Calculated properties

| crystal | space group | method | result |
|---|---|---|---|
| Tl2MnCrBr6 | I4/m | hybrid DFT (HSE06) | maximum magnitude of the atomic-sphere moment μ(Mn) 4.52 Bohr magnetons; maximum magnitude of the atomic-sphere moment μ(Cr) 3.58 Bohr magnetons |
| Rb4AuO4 | I4/m | hybrid DFT (HSE06) | maximum magnitude of the atomic-sphere moment μ(Au) 0.26 Bohr magnetons; maximum magnitude of the atomic-sphere moment μ(O) 0.15 Bohr magnetons |
| Cr₂P₃TeO₁₂ | #9 | hybrid DFT (HSE06) | maximum magnitude of the atomic-sphere moment μ(Cr) 2.40 Bohr magnetons; maximum magnitude of the atomic-sphere moment μ(Te) 0.20 Bohr magnetons |
| PaHSI | #160 | hybrid DFT (HSE06) | maximum magnitude of the atomic-sphere moment μ(Pa) 0.78 Bohr magnetons |
| Ni₂MnTi₃(PO₄)₆ | #146 | hybrid DFT (HSE06) | maximum magnitude of the atomic-sphere moment μ(Mn) 4.14 Bohr magnetons; maximum magnitude of the atomic-sphere moment μ(Ni) 1.78 Bohr magnetons |
| Na3Tl3NiBr8 | R-3m | hybrid DFT (HSE06) | maximum magnitude of the atomic-sphere moment μ(Ni) 1.68 Bohr magnetons |
| Cu2C2N3H2Cl2 | Imma | hybrid DFT (HSE06) | maximum magnitude of the atomic-sphere moment μ(Cu) 0.70 Bohr magnetons |
| Mn₂AuBr₈ | #12 | hybrid DFT (HSE06) | maximum magnitude of the atomic-sphere moment μ(Mn) 4.28 Bohr magnetons |